Computed values

The 11 O atoms (those within 4 Å of the defect) at interstitial H (charge -1; as H on metal; nearest metals Zn at 1.5 Å, Zn at 1.8 Å, Zn at 2.1 Å, Zn at 2.7 Å and Zn at 3.1 Å) in amorphous In-Zn oxide (In:Zn = 1:3) was studied in r²SCAN (remark: not checked against measurements; a learned potential made the glass; usually not the lowest form at this charge; without the cell's charged background, about 0.2 eV higher per unit of positive charge), where its mean O 1s binding energy shift in the initial-state approximation, relative to the same atoms without the defect equals -0.13 eV. Within HSE, interstitial H near the interface of HfO2 on GaN(0001) (0.1 Å into the GaN from interface 2, the N face, (000-1), of GaN against HfO2, bonded to 1 N at charge +1, bonded to 2 Hf at charge -1) (remark: one site in one model; this method missed its lab check) is found to have an E(+1/-1) − EV, with EV of GaN of 2.92 eV, a depth of the (+1/-1) level below the GaN conduction band minimum of 0.30 eV, a (+1/-1) charge transition level above the VBM of amorphous HfO2 of 3.60 eV and a separation between the amorphous HfO2 conduction-band edge and the +1/-1 trap level, EC − Et of 1.95 eV. Co(tmeda)Cl2* + Si* → Co(tmeda)Cl* + SiCl* on the Co(0001) surface (tmeda: tetramethylethylenediamine) was studied in harmonic transition-state theory on rev-vdW-DF2 (remark: this method missed its lab check on barriers; a pose with a barely broken bond is lower; close to its periodic image, so may depend on the cell's size; only an estimate, as no saddle converged; further bonds break past the saddle), where its 300 °C reverse rate constant per site at unit coverages, log10(k/s⁻¹) equals 9.1. the gas-phase abstraction Cu(hfac)(cod) + H → Cu(cyclo[CH2CH2CHCHCH2CHCHCH])(hfac) + H2 (cod: 1,5-cyclooctadiene, hfac: hexafluoroacetylacetonate) was studied in PW6B95-D3(BJ)//ωB97X-D3(BJ) (remark: the same calculation in ωB97M-V missed its lab check on activation energies), where its activation enthalpy at 298 K relative to the separated reactants on the doublet surface equals 7.1 kJ mol⁻¹. A surface Mo atom (bonded to 2 O and 10 Mo, and to O of the adsorbate; 1.1 Å below the adsorbate-free surface's top heavy atom) beside reacted BuPO3H2 (split into C4H10O3P (on Mo) and H (on O)) on Mo(110) with one threefold-site O atom per two top-layer Mo atoms (2×1 periodicity) (θ = 0.55 nm⁻²) was studied in PBEsol ΔSCF on r2SCAN+rVV10 geometries (remark: its lab check passed, but had no case like this; other products may be lower), where its Mo 3d5/2 binding energy (referenced to the Fermi level, calibrated to one measured line) equals 228.33 eV and its molybdenum 3d5/2 core-electron binding energy shift (ΔCEBE) from the same level in the substrate equals 0.44 eV. The reaction O-Zr(NEtMe)2(OH)* + H2O → O-Zr(NEtMe)(OH)2* + HNEtMe (co-reactant's ligand exchange; following O-H* + Zr(NEtMe)4 → O-Zr(NEtMe)3* + HNEtMe and then O-Zr(NEtMe)3* + H2O → O-Zr(NEtMe)2(OH)* + HNEtMe; the grafted Zr is bonded to one O and one OH of the surface) on OH-terminated α-cristobalite SiO2(101) with 4.9 OH nm⁻² as single silanols (cell area 1.63 nm²) was studied in transition-state theory on HSE06-D3(BJ)//r2SCAN+rVV10 (remark: r2SCAN+rVV10 missed its lab check on barriers), where its decadic logarithm of the rate of passage over the barrier (s⁻¹ per empty site) starting from gas at 1 Torr and 400 °C equals 4.5, its log10(kf/s⁻¹) at 100 °C starting from the adsorbed pre-reaction complex equals 7.8, its log10(kf/s⁻¹) at 200 °C starting from the adsorbed pre-reaction complex equals 8.6, its log10(kf/s⁻¹) at 300 °C starting from the adsorbed pre-reaction complex equals 9.2 and its log10(kf/s⁻¹) at 400 °C starting from the adsorbed pre-reaction complex equals 9.5. Within HSE, Si on Hf's site next to interstitial H in HfO2 (Pca21) (charge 0, spin 1/2, about C1 symmetry, nucleus: O with 1 H at 1.00 Å and 3 Hf at 2.16 to 2.26 Å, 2.8 Å from the atom with the most spin) (remark: this charge is never the stable one; the electron may be partly the host's own) is found to have a ¹⁷O principal hyperfine coupling constant (smallest in magnitude) of -50.4 MHz, a principal component of A(¹⁷O) with the second-largest magnitude of -50.5 MHz, a largest-magnitude principal value of the ¹⁷O hyperfine tensor of -97.6 MHz and a core contribution to the ¹⁷O Fermi contact term of 12.3 MHz. Within r2SCAN on HSE06 geometries, a H_{i}-Al_{Y} pair in cubic Y2O3 (Ia-3) (charge 0, spin 1/2, on the Y site with 6 O at a mean 2.28 Å, about C1 symmetry, nucleus: O with 4 Y at 2.25 to 2.29 Å, 2.59 Å from the atom with the most spin) (remark: this charge is never the stable one; in a test radical the isotropic part was over 25% off the all-electron value) is found to have a ¹⁷O Fermi contact term of -13.9 MHz and an anisotropic ¹⁷O hyperfine coupling constant b (A∥ = a + 2b) of -7.01 MHz. Within PBEsol on HSE06 geometries, interstitial H (charge +1; 1.0 Å into the amorphous In2O3 from the interface; nearest its centre are H at 0.0 Å, O at 1.0 Å and O at 1.6 Å) in a stack of amorphous HfO2 on amorphous In2O3 (remark: atoms' shifts narrowly missed their lab check; one small model of the interface) is found to have an initial-state shift in the 1s binding energy of one oxygen atom caused by the defect centered 1.0 Å away of 0.99 eV, an initial-state shift in the 1s binding energy of one oxygen atom caused by the defect centered 1.6 Å away of 0.17 eV, an initial-state shift in the 3d binding energy of one indium atom caused by the defect centered 2.3 Å away of 0.30 eV, an initial-state shift in the 3d binding energy of one indium atom caused by the defect centered 2.5 Å away of 0.26 eV, an initial-state shift in the 1s binding energy of one oxygen atom caused by the defect centered 2.6 Å away of 0.07 eV and an initial-state shift in the 4f binding energy of one hafnium atom caused by the defect centered 2.7 Å away of 0.15 eV. Within r²SCAN, an H atom (neighbours Zn at 1.60 Å (which has 3 O), Zn at 1.73 Å (3 O); nearest O at 2.74 and 2.92 Å) at an O vacancy holding one H (charge -1; as H on metal; the missing O was bonded to 1 In and 2 Zn; nearest metals Zn at 1.7 Å, Zn at 1.9 Å, In at 2.3 Å, Ga at 3.3 Å and Ga at 3.7 Å) in amorphous multicomponent oxide with In, Ga and Zn cations in a mole ratio of 1:2:1 (remark: such values missed their lab check, which had only other elements; a learned potential made the glass; metals trap two of the electrons, and in HSE06 such forms are almost never as stable as charge +1) is found to have a ²H NMR quadrupolar coupling parameter C_Q of 0.064 MHz and an electric-field-gradient (EFG) asymmetry η of 0.53. Within r²SCAN, an In atom (bonded to 5 O; 2.65 Å from the defect) at interstitial H (charge +1; as a hydroxyl; nearest metals Ga at 2.5 Å, In at 2.6 Å, In at 2.9 Å, Ga at 3.1 Å and Ga at 3.2 Å) in amorphous In-Ga mixed oxide with a molar In-to-Ga ratio of 1:1 (remark: such values missed their lab check, which had only other elements; a learned potential made the glass) is found to have a ¹¹⁵In quadrupolar coupling constant C_Q of 253 MHz and an electric-field-gradient (EFG) asymmetry η of 0.25. An Ag_{Si} center in 4H-SiC (4H polytype, charge -2, spin 1/2, on the hexagonal site of Si, about C1 symmetry, nucleus: Si with 4 C at 1.81 to 1.90 Å, 1.81 Å from the atom with the most spin, mean of 2 alike) was studied in HSE (remark: the isotropic part lacks core polarization), where its weakest principal silicon-29 hyperfine coupling equals 16.2 MHz, its ²⁹Si principal hyperfine coupling constant (intermediate in magnitude) equals 16.4 MHz and its ²⁹Si HF tensor principal value Aii (largest in magnitude) equals 16.9 MHz. Within HSE06 on r2SCAN geometries, a Zn atom (bonded to 4 O at 1.88 to 1.98 Å) in amorphous In-Zn mixed oxide with a molar In-to-Zn ratio of 2:1 (undefected host, quenched structure no. 8) (remark: such values missed their lab check; a learned potential made the glass; the sign means little, as η is near 1) is found to have a ⁶⁷Zn NMR quadrupolar coupling parameter C_Q of 16.0 MHz. an intermediate of the gas-phase protolysis Mo(CH2CHCH2)4 + HI → Mo(CH2CHCH2)3I + CH3CHCH2 (singlet, whose only reacting bonds are the old Mo-C and the new H-C) was studied in PW6B95-D3(BJ)//ωB97X-D3(BJ) (remark: not checked against measurements), where its ΔH(298 K) relative to separated reactants equals 20.7 kJ mol⁻¹. Within r2SCAN+rVV10, a C atom (in C3H9Si; bonded to 3 H and Si; one of 3 alike) of reacted SiHMe3 (split into C3H9Si (on O) and H (on Ga)) on pristine β-Ga2O3(010) (θ = 0.73 nm⁻²) (remark: the surface is metastable, as it has a lower form; other products may be lower) is found to have a minimum C–H bond length of 1.09 Å, a longest C-H bond distance of 1.10 Å, a length of the C–Si bond of 1.86 Å and a height above the topmost non-hydrogen atom of the adsorbate-free surface of 3.1 Å. Within PBEsol on HSE06 geometries, Cd on Ga's site next to Ge on Ga's site in wurtzite GaN (P63mc) (charge +1, spin 1/2, about C1 symmetry, nucleus: Ga with 4 N at 1.92 to 1.97 Å, 1.94 Å from the atom with the most spin) is found to have a ⁶⁹Ga nuclear quadrupole coupling eQV_zz/h of -12.6 MHz and a N↑ − N↓ in the atom's Voronoi cell of 0.000 electrons. The Pt_Ni–O_Ni pair (with O off-center) in NiSi (Pnma) (MnP-type, 96-site supercell, pair separation 3.63 Å, lattice-site separation 2.69 Å, no common host neighbors, O coordinated by 3 Si) was studied in RPBE on rescaled r2SCAN geometries (remark: not checked against measurements; may include binding to the vacancy beside O; the interaction reaches far, so further shells and periodic images may matter), where its binding energy Eb (positive values indicate an attractive interaction) equals 0.083 eV. An O atom (neighbours Zn at 1.87 Å (which has 3 O), Ga at 1.94 Å (5 O), In at 2.18 Å (6 O), Ga at 2.20 Å (5 O); 2.79 Å from the defect) at an O vacancy (charge +2; the missing O was bonded to 1 Ga and 2 Zn; nearest metals Zn at 2.2 Å, Zn at 2.4 Å, Ga at 2.5 Å, Ga at 2.7 Å and Ga at 2.7 Å) in a-InGaZnO4 (cooling rate 270 K/ps) (broadened by 1 eV, energy scale aligned to the experimental peak of ZnO) was studied in LAK with a full core hole on r2SCAN geometries (remark: not checked against measurements; a learned potential made the glass; includes a lasting rearrangement of the glass), where its oxygen K-edge photoabsorption cross section at peak 1 of 2 equals 1.30 Mb and its O K-edge XAS peak cross-section (peak 2 of 2) equals 0.51 Mb. Within r²SCAN, an In atom (bonded to 5 O at 2.07 to 2.16 Å) in amorphous In-Ga mixed oxide with a molar In-to-Ga ratio of 1:5 (undefected host, quenched structure no. 6) (remark: such values missed their lab check, which had only other elements; a learned potential made the glass) is found to have a ¹¹⁵In quadrupolar coupling constant C_Q of 330 MHz and an electric-field-gradient (EFG) asymmetry η of 0.13. Within harmonic transition-state theory on rev-vdW-DF2, the decomposition of adsorbed Si2Cl6 to adsorbed SiCl2SiCl3 and adsorbed Cl on silicon-terminated C54 TiSi2(111) with 8.8 preadsorbed bromine atoms per square nanometer (supercell area of 1.36 nm²) (remark: this method missed its lab check on clean surfaces' barriers; the layer has a lower arrangement that the search missed; the barrier may be too high, as the path starts above the reactants' lowest state; the surface itself rearranges; counts from the reactant's rearranged layer; the top may be too high, as its layer is in a higher form than the reactant's; the search may have missed a lower arrangement of the layer; may include a further rebuilding of the surface; the layer is metastable; the barrier may be too low, as DFT didn't follow the whole path; may be too fast, as any rise to the separated fragments isn't counted) is found to have a log10 of the reactive uptake coefficient at 300 °C, excluding site blocking by the layer of -27.6. Within HISS, a V_{Zn}-Ag_{Zn} pair in ZnO (spin magnetic moments of 1 and 0 μB in charge states -2 and -3, respectively) (remark: the pair isn't bound at some charges; an unsure charge correction; such barriers missed their lab check, and real ones can be far lower) is found to have an Eb,n (classical, CC diagram, q = -2 before capture) of 0.05 eV, a Marcus barrier for electron capture in charge state -2 of 0.04 eV and an activation barrier for capture of a hole at charge -3, Marcus model of 0.50 eV. The reaction Si-H* + Ge(OEt)4 → Si-Ge(OEt)3* + EtOH (ligand exchange on a hydrogen-ended surface) on hydrogen-passivated Si(100)-2×1 surface with one H bonded to each dimer Si atom (cell area 1.18 nm²) was studied in rev-vdW-DF2//r2SCAN+rVV10 (remark: not checked against measurements; crowded by its periodic images), where its forward barrier from the adsorbed state equals 1.33 eV, its E(TS) − E(separated reactants) equals 0.73 eV, its transition-state energy relative to the adsorbed products equals 1.80 eV and its overall barrier height including desorption, max(Ej − Ei) over all states i and later states j equals 1.33 eV. Within RPBE, CeO2 (Fm-3m) (CaF2-type, under uniaxial tensile stress along [100]) (remark: past the first instability in r2SCAN) is found to have a true stress at 52.5% elongation of 63.0 GPa and a true stress at 55% elongation of 62.3 GPa. the gas-phase abstraction Al(N(CH3)2)3 + H → Al(CH3NCH2)(N(CH3)2)2 + H2 was studied in transition-state theory with Eckart tunneling on ωB97M-V//ωB97X-D3(BJ), where its log10 of the per-collision reaction probability at 100 °C in the high-pressure limit equals -3.3, its log10 of the per-collision reaction probability at 200 °C in the high-pressure limit equals -2.9, its log10 of the per-collision reaction probability at 300 °C in the high-pressure limit equals -2.7 and its log10 of the per-collision reaction probability at 400 °C in the high-pressure limit equals -2.5.